DFT results

## Al3InAs4 in P-43m, cubic, H interstitial, an ordered alloy, with the pure elements as reservoirs
HSE06 results
remark: a lower state may be missing; not checked against measurements
defect formation energy with E_F halfway between the VBM and CBM: 1.31 eV
equilibrium charge state for a mid-gap Fermi level: -1 e
defect formation energy at the valence band maximum (q = +1): 0.41 eV
defect formation energy at the valence band maximum (q = -1): 2.39 eV

## HZO in P2_1, monoclinic, substitutional Li impurity at the Hf site, an ordered alloy, with the pure elements as reservoirs
r2SCAN with HSE06 band edges results
remark: not checked against measurements
defect formation energy with E_F halfway between the VBM and CBM: 6.73 eV
equilibrium charge state for a mid-gap Fermi level: -3 e

## Al7GaN8 in Cm, monoclinic, substitutional Se impurity at the N site, an ordered alloy, on the 4b site with 3 Al + 1 Ga neighbours at a mean 1.90 Å, with the pure elements as reservoirs
HSE06 results
remark: a lower state may be missing; not checked against measurements
defect formation energy with E_F halfway between the VBM and CBM: 3.45 eV
equilibrium charge state for a mid-gap Fermi level: 1 e
defect formation energy at the valence band maximum (q = +1): 0.84 eV
defect formation energy at the valence band maximum (q = 0): 5.75 eV
defect formation energy at the valence band maximum (q = -1): 10.94 eV

## wurtzite InN in P63mc, interstitial Ar, with the pure elements as reservoirs
rev-vdW-DF2 with HSE06 band edges results
remark: an unsure finite-size correction; a lower state may be missing; not checked against measurements
defect formation energy with E_F halfway between the VBM and CBM: 5.96 eV
equilibrium charge state for a mid-gap Fermi level: 0.00 e

## zinc-blende cadmium telluride, substitutional Pb impurity at the Cd site, with the pure elements as reservoirs
r2SCAN+rVV10 with HSE06 band edges results
remark: not checked against measurements
defect formation energy with E_F halfway between the VBM and CBM: 1.02 eV
equilibrium charge state for a mid-gap Fermi level: 0.00 e

## As2Se3 in C2/m, interstitial Au, with the pure elements as reservoirs
r2SCAN+rVV10 with HSE06 band edges results
remark: a lower state may be missing; not checked against measurements
defect formation energy with E_F halfway between the VBM and CBM: 1.10 eV
equilibrium charge state for a mid-gap Fermi level: 1 e

## Ga7AlAs8 in F-43m, Gd on Al's site, an ordered alloy, with the pure elements as reservoirs
HSE06 results
remark: the guest's 4f shell is frozen; not checked against measurements
defect formation energy with E_F halfway between the VBM and CBM: 0.22 eV
equilibrium charge state for a mid-gap Fermi level: 0.00 e
defect formation energy at the valence band maximum (q = 0): 0.22 eV

## rhombohedral bismuth telluride, Na interstitial, with the pure elements as reservoirs
rev-vdW-DF2 with HSE06 band edges results
remark: a lower state may be missing; not checked against measurements
defect formation energy with E_F halfway between the VBM and CBM: -0.94 eV
equilibrium charge state for a mid-gap Fermi level: 1 e

## GaAl3P4 in P-43m, interstitial Ru, an ordered alloy, with the pure elements as reservoirs
r2SCAN with HSE06 band edges results
remark: a lower state may be missing; not checked against measurements
defect formation energy with E_F halfway between the VBM and CBM: 2.33 eV
equilibrium charge state for a mid-gap Fermi level: 1 e

## zinc-blende GaSb in F-43m, K on Ga's site, with the pure elements as reservoirs
HSE06 results
remark: an unsure finite-size correction; not converged with the cell's size; not checked against measurements
defect formation energy with E_F halfway between the VBM and CBM: 2.59 eV
equilibrium charge state for a mid-gap Fermi level: -2 e
defect formation energy at the valence band maximum (q = 0): 2.77 eV
defect formation energy at the valence band maximum (q = -2): 3.47 eV

## InAlP2 in P-4m2, Fe on In's site, with the pure elements as reservoirs
r2SCAN with HSE06 band edges results
remark: not checked against measurements
defect formation energy with E_F halfway between the VBM and CBM: 1.30 eV
equilibrium charge state for a mid-gap Fermi level: -1 e

## ZnMgSe2 in P-4m2, tetragonal, substitutional Pb impurity at the Zn site, an ordered alloy, with the pure elements as reservoirs
r2SCAN+rVV10 with HSE06 band edges results
remark: not checked against measurements
defect formation energy with E_F halfway between the VBM and CBM: 1.41 eV
equilibrium charge state for a mid-gap Fermi level: 0.00 e

## Al4Sb3As in P-43m, Li on Al's site, an ordered alloy, with the pure elements as reservoirs
rev-vdW-DF2 with HSE06 band edges results
remark: not checked against measurements
defect formation energy with E_F halfway between the VBM and CBM: 0.79 eV
equilibrium charge state for a mid-gap Fermi level: -2 e

## rhombohedral Bi2Se3 in R-3m, C on Se's site, on the 6c site with 3 Bi neighbours at a mean 2.85 Å, with the pure elements as reservoirs
rev-vdW-DF2 with HSE06 band edges results
remark: not checked against measurements
defect formation energy with E_F halfway between the VBM and CBM: 5.17 eV
equilibrium charge state for a mid-gap Fermi level: -1 e

## Zn7MgSe8 in F-43m, cubic, substitutional Pb impurity at the Mg site, an ordered alloy, with the pure elements as reservoirs
r2SCAN with HSE06 band edges results
remark: not checked against measurements
defect formation energy with E_F halfway between the VBM and CBM: 3.15 eV
equilibrium charge state for a mid-gap Fermi level: 0.00 e

## luzonite Ga3AlAs4 in P-43m, Hf on Ga's site, an ordered alloy, with the pure elements as reservoirs
rev-vdW-DF2 with HSE06 band edges results
remark: not checked against measurements
defect formation energy with E_F halfway between the VBM and CBM: 0.86 eV
equilibrium charge state for a mid-gap Fermi level: 1 e

## cubic boron arsenide, Pd interstitial, with the pure elements as reservoirs
HSE06 results
remark: a lower state may be missing; a hybrid suits this metal reservoir poorly; not checked against measurements
defect formation energy with E_F halfway between the VBM and CBM: 4.06 eV
equilibrium charge state for a mid-gap Fermi level: 0.00 e
defect formation energy at the valence band maximum (q = 0): 4.06 eV

## ScAl7N8 in Cm, Sr on Al's site, an ordered alloy, on the 2a site with 4 N neighbours at a mean 1.91 Å, with the pure elements as reservoirs
r2SCAN with HSE06 band edges results
remark: not converged with the cell's size; not checked against measurements
defect formation energy with E_F halfway between the VBM and CBM: 3.89 eV
equilibrium charge state for a mid-gap Fermi level: -1 e

## alpha-arsenic telluride in C2/m, monoclinic, substitutional Li impurity at the As site, on the 4i site with 3 Te neighbours at a mean 2.67 Å, with the pure elements as reservoirs
rev-vdW-DF2 with HSE06 band edges results
remark: not checked against measurements
defect formation energy with E_F halfway between the VBM and CBM: -0.93 eV
equilibrium charge state for a mid-gap Fermi level: -2 e

## tetragonal PbTiO3 in P4mm, interstitial K, with the pure elements as reservoirs
r2SCAN with HSE06 band edges results
remark: a lower state may be missing; not checked against measurements
defect formation energy with E_F halfway between the VBM and CBM: 2.47 eV
equilibrium charge state for a mid-gap Fermi level: 1 e

## Al7BN8 in Cm, Cr on B's site, an ordered alloy, with the pure elements as reservoirs
rev-vdW-DF2 with HSE06 band edges results
remark: not checked against measurements
defect formation energy with E_F halfway between the VBM and CBM: 0.90 eV
equilibrium charge state for a mid-gap Fermi level: 1 e

## trigonal yttrium oxyfluoride, Pt interstitial, with the pure elements as reservoirs
r2SCAN with HSE06 band edges results
remark: a lower state may be missing; not checked against measurements
defect formation energy with E_F halfway between the VBM and CBM: 5.78 eV
equilibrium charge state for a mid-gap Fermi level: 0.00 e

## cristobalite-like germanium diselenide in I-42d, tetragonal, substitutional Er impurity at the Ge site, with the pure elements as reservoirs
HSE06 results
remark: the guest's 4f shell is frozen; not checked against measurements
defect formation energy with E_F halfway between the VBM and CBM: -2.62 eV
equilibrium charge state for a mid-gap Fermi level: -1 e
defect formation energy at the valence band maximum (q = +1): -2.67 eV
defect formation energy at the valence band maximum (q = -1): -1.40 eV

## CdMg3Te4 in P-43m, cubic, substitutional Ge impurity at the Mg site, an ordered alloy, with the pure elements as reservoirs
rev-vdW-DF2 with HSE06 band edges results
remark: not checked against measurements
defect formation energy with E_F halfway between the VBM and CBM: 2.37 eV
equilibrium charge state for a mid-gap Fermi level: 0.00 e

## ferroelectric LiTaO3 in R3c, Fe on Ta's site, with the pure elements as reservoirs
r2SCAN with HSE06 band edges results
remark: not checked against measurements
defect formation energy with E_F halfway between the VBM and CBM: 6.87 eV
equilibrium charge state for a mid-gap Fermi level: -2 e

## rhombohedral lanthanum aluminate in R-3c, rhombohedral, substitutional Co impurity at the Al site, with the pure elements as reservoirs
HSE06 results
remark: a hybrid suits this metal reservoir poorly; not checked against measurements
defect formation energy with E_F halfway between the VBM and CBM: 4.61 eV
equilibrium charge state for a mid-gap Fermi level: -1 e
defect formation energy at the valence band maximum (q = +1): 3.80 eV
defect formation energy at the valence band maximum (q = 0): 4.76 eV
defect formation energy at the valence band maximum (q = -1): 7.35 eV
defect formation energy at the valence band maximum (q = -2): 12.52 eV

## zircon-type ZrSiO4, substitutional In impurity at the Si site, with the pure elements as reservoirs
rev-vdW-DF2 with HSE06 band edges results
remark: not converged with the cell's size; not checked against measurements
defect formation energy with E_F halfway between the VBM and CBM: 6.74 eV
equilibrium charge state for a mid-gap Fermi level: -1 e

## AlGa3P4 in P-43m, cubic, Cl interstitial, an ordered alloy, with the pure elements as reservoirs
rev-vdW-DF2 with HSE06 band edges results
remark: a lower state may be missing; not checked against measurements
defect formation energy with E_F halfway between the VBM and CBM: 2.29 eV
equilibrium charge state for a mid-gap Fermi level: 1 e

## YAG (Y3Al5O12) in Ia-3d, Bi on Al's site, on the 16a site with 6 O neighbours at a mean 1.92 Å, with the pure elements as reservoirs
HSE06 results
remark: not checked against measurements
defect formation energy with E_F halfway between the VBM and CBM: 7.52 eV
equilibrium charge state for a mid-gap Fermi level: 0.00 e
defect formation energy at the valence band maximum (q = +2): 2.52 eV
defect formation energy at the valence band maximum (q = 0): 7.52 eV

## Al7InN8 in Cm, monoclinic, substitutional vanadium impurity at the Al site, an ordered alloy, on the 4b site with 4 N neighbours at a mean 1.90 Å, with the pure elements as reservoirs
rev-vdW-DF2 with HSE06 band edges results
remark: not checked against measurements
defect formation energy with E_F halfway between the VBM and CBM: 1.96 eV
equilibrium charge state for a mid-gap Fermi level: 1 e

## InAl3P4 in P-43m, Zr on Al's site, an ordered alloy, with the pure elements as reservoirs
HSE06 results
remark: a hybrid suits this metal reservoir poorly; not checked against measurements
defect formation energy with E_F halfway between the VBM and CBM: 0.57 eV
equilibrium charge state for a mid-gap Fermi level: 1 e
defect formation energy at the valence band maximum (q = +1): -0.63 eV
defect formation energy at the valence band maximum (q = 0): 0.99 eV

## Ta3N5 in Cmcm, Se on N's site, on the 8f site with 3 Ta neighbours at a mean 2.01 Å, with the pure elements as reservoirs
r2SCAN with HSE06 band edges results
remark: not checked against measurements
defect formation energy with E_F halfway between the VBM and CBM: 1.88 eV
equilibrium charge state for a mid-gap Fermi level: 1 e